{"compound": "CuRhY₂", "space_group": "P2₁/m, #11", "method": "r2SCAN", "V/N [Å^3/atom]": 21.4}
{"compound": "In₃Fe₂Zr₃", "space_group": "P-62m, #189", "method": "r2SCAN", "N(EF) [per eV per atom]": 0.40}